Simulation summary

orthorhombic ordered Hg₀.₅Cd₀.₅Te in Pmn2₁; r2SCAN + spin-orbit coupling (remark: The undoped crystal's own electrons and holes change the coefficient by 10 μV/K or more up to 10¹⁸ per cm³ at 300 K, up to 10¹⁹ at 600 K and up to 10²⁰ at 900 K, and the second set's often at heavier doping and lower temperature too. Those values, of which some even have their sign reversed, hang on the gap, and on giving electrons and holes the same relaxation time. r2SCAN usually makes a gap too narrow. HSE06 gives these bands a gap of 0.45 eV); c-axis Seebeck coefficient αc (undoped, T = 300 K) -194 μV/K; c-axis Seebeck coefficient αc (undoped, T = 600 K) -127 μV/K; c-axis Seebeck coefficient αc (undoped, T = 900 K) -106 μV/K
rosiaite-type CaSb₂O₆; HSE; optical dielectric constant 3.25; optical index n 1.80; birefringence 0.177; reflectance in the transparent region below the gap 0.082; optical polarizability 12.3 Å³ per formula unit
tetragonal Ca3 Sn1 Te4 in P4/mmm, conduction-band electrons; HSE06 + spin-orbit coupling; (PF/τ)_max (300 K) 12 ×10¹⁰ W/(m K² s); (PF/τ)_max (600 K) 36 ×10¹⁰ W/(m K² s); (PF/τ)_max (900 K) 66 ×10¹⁰ W/(m K² s)
monoclinic B2 Ca1 H16 N4 in C2/m; r2SCAN+rVV10; F_vib(50 K) 228 meV/atom; F_vib(100 K) 227 meV/atom; F_vib(200 K) 222 meV/atom; F_vib(298 K) 212 meV/atom; F_vib(600 K) 165 meV/atom; F_vib(1000 K) 67 meV/atom
tetragonal As1 O8 Sc2 V1 in I4̄m2, for T = 300 K; r²SCAN; phonon thermal conductivity (κph) 4.4 W/(m·K); isotope-pure lattice thermal conductivity (LTC) 4.4 W/(m·K); lattice thermal conductivity including grain-boundary scattering (100 nm grains) 3.7 W/(m·K); lattice thermal diffusivity 1.7 mm²/s; heat capacity at constant volume (Cv) 2.59 MJ/(m³ K); anharmonic linewidth/frequency (heat-capacity-weighted, %) 2.9
orthorhombic Ba1 Ni1 O2 in Cmcm; r²SCAN; average ion-clamped dielectric constant 5.20; isotropic average of the static dielectric tensor 32.8; mean energy ⟨ħω⟩ of the polar phonon modes 25 meV; mean phonon energy 37 meV
trigonal F2 O6 P2 Ti1 in P3̄m1, free holes; r2SCAN + spin-orbit coupling; (PF/τ)_max (300 K) 9.7 ×10¹⁰ W/(m K² s); (PF/τ)_max (600 K) 18 ×10¹⁰ W/(m K² s); (PF/τ)_max (900 K) 23 ×10¹⁰ W/(m K² s)
Na2Ti3O7-type Li₂Ti₃O₇, conduction-band electrons; r2SCAN + spin-orbit coupling; (PF/τ)_max (300 K) 9.7 ×10¹⁰ W/(m K² s); (PF/τ)_max (600 K) 17 ×10¹⁰ W/(m K² s); (PF/τ)_max (900 K) 20 ×10¹⁰ W/(m K² s)
monoclinic As3 N1 Sn2 Zn2 in C2, for T = 300 K; r²SCAN; third-order anharmonic force in classically sampled thermal configurations as a percent of the harmonic force 18; percent 4-phonon contribution to τ⁻¹ of heat-carrying phonons 7; percentage contribution of tunneling to thermal conductivity 1
triclinic Cl1 Lu1 Mo1 O4 in P1̄; r²SCAN; ΔEf -2.70 eV atom⁻¹
tetragonal Ba1 Ge2 Mg2 in I4/mmm; r2SCAN + spin-orbit coupling (remark: The undoped crystal's own electrons and holes change the coefficient by 10 μV/K or more up to 10²⁰ per cm³ at 300 K, up to 10²¹ at 600 K and up to 10²¹ at 900 K, and the second set's often at heavier doping and lower temperature too. Those values, of which some even have their sign reversed, hang on the overlap, and on giving electrons and holes the same relaxation time. r2SCAN can close a real gap. HSE06 gives these bands no gap); thermoelectric power of the undoped crystal parallel to the a axis at 300 K 9 μV/K; thermoelectric power of the undoped crystal parallel to the a axis at 600 K 13 μV/K; thermoelectric power of the undoped crystal parallel to the a axis at 900 K 17 μV/K; c-axis Seebeck coefficient αc (undoped, T = 300 K) -20 μV/K; c-axis Seebeck coefficient αc (undoped, T = 600 K) -61 μV/K; c-axis Seebeck coefficient αc (undoped, T = 900 K) -96 μV/K
orthorhombic O4 Sn3 in Pbam, for T = 600 K; r²SCAN; phonon frequency below which 50% of the heat is carried for a grain size of 100 nm 63 cm-1; phonon frequency below which 90% of the heat is carried for a grain size of 100 nm 241 cm-1
orthorhombic Cu1 Ga1 O4 Pt1 in Imma, free holes; HSE06 + spin-orbit coupling; thermoelectric power (TEP) at 600 K with doping of 1e+18 per cubic centimetre 816 μV/K; thermoelectric power (TEP) at 600 K with doping of 1e+19 per cubic centimetre 618 μV/K; thermoelectric power (TEP) at 600 K with doping of 1e+20 per cubic centimetre 421 μV/K; thermoelectric power (TEP) at 600 K with doping of 1e+21 per cubic centimetre 231 μV/K
monoclinic Rb1 Sb2 in C2/m; r2SCAN+rVV10; mean Rb on-site force constant 22 N/m; mean Sb on-site force constant 99 N/m
tetragonal In2 Sn1 Te4 in I4̄; HSE06 + spin-orbit coupling; Seebeck coefficient at zero doping and 600 K with 1/τ(E) ∝ DOS(E) -537 μV/K; Seebeck coefficient at zero doping and 900 K with 1/τ(E) ∝ DOS(E) -362 μV/K
orthorhombic Mg1 O5 Sn1 Sr2 in Cmc2₁; r²SCAN (remark: signs depend on the cell's orientation); electro-optic coefficient r33 2.41 pm/V; electro-optic coefficient r13 1.30 pm/V; electro-optic coefficient r42 -0.86 pm/V; electro-optic coefficient r51 0.30 pm/V; electro-optic coefficient r23 0.08 pm/V
orthorhombic Ca1 Sn2 Te3 in Immm; r2SCAN+rVV10; one-dimensional rms displacement of Ca atoms at 0 K 0.056 Å; one-dimensional rms displacement of Sn atoms at 0 K 0.048 Å; one-dimensional rms displacement of Te atoms at 0 K 0.042 Å
orthorhombic B1 Cu1 S1 Se1 in I2₁2₁2₁, for T = 600 K; r²SCAN; grain-interior phonon thermal conductivity parallel to a at 100 nm grain size 2.0 W/(m·K); κL along b in a single 100 nm grain 2.1 W/(m·K); lattice thermal conductivity along the c axis within a single 100 nm grain 2.1 W/(m·K)
Mg2SnSiP4 in I-4; r²SCAN; rms displacement of Mg along one axis at 0 K 6.0 pm; rms displacement of Mg along one axis at 300 K 10.7 pm; rms displacement of Si along one axis at 0 K 4.9 pm; rms displacement of Si along one axis at 300 K 8.5 pm; rms displacement of P along one axis at 0 K 5.1 pm; rms displacement of P along one axis at 300 K 9.2 pm
trigonal ordered Rb₀.₅K₀.₅ZnSb in P3̄m1, for T = 300 K; r2SCAN+rVV10; lattice contribution to the thermal conductivity parallel to a 3.5 W/(m·K); lattice thermal conductivity κl in the b direction 3.5 W/(m·K); lattice part of the thermal conductivity along c 0.91 W/(m·K)
orthorhombic Ge1 Pd1 Zr1 in Pnma; r2SCAN + spin-orbit coupling (remark: The undoped crystal's own electrons and holes change the coefficient by 10 μV/K or more up to 10²⁰ per cm³ at 300 K, up to 10²¹ at 600 K and up to 10²¹ at 900 K, and the second set's often at heavier doping and lower temperature too. Those values, of which some even have their sign reversed, hang on the overlap, and on giving electrons and holes the same relaxation time. HSE06 gives these bands no gap); intrinsic thermopower at 300 K -24 μV/K; intrinsic thermopower at 600 K -21 μV/K; intrinsic thermopower at 900 K -23 μV/K
cristobalite-type GeO₂ in P4₁2₁2, for T = 600 K; r²SCAN; lattice contribution to the thermal conductivity parallel to a 2.4 W/(m·K); lattice thermal conductivity κl in the b direction 2.4 W/(m·K); lattice part of the thermal conductivity along c 3.7 W/(m·K)
Gd4Zr3O12 in P-1, at 300 K; r²SCAN; frequency at which the normalised accumulated lattice thermal conductivity reaches 50% 48 cm-1; frequency at which the normalised accumulated lattice thermal conductivity reaches 90% 137 cm-1
BaCo2(PO4)2 in R-3, at 600 K; r2SCAN+U; median speed of heat-carrying phonons along the lowest-κ direction 1.8 km/s; median phonon lifetime (heat-carrying modes, minimum-κ direction) 4.8 ps